Simulation summary

Task: estimate the r2SCAN result for Ti4C3N (space group Pm-3m).
Answer: computed band gap 0.00 eV

Q: What does HSE06 give for Cs5U2S4ICl8 (space group Immm)?
A: The computed band gap is 2.89 eV.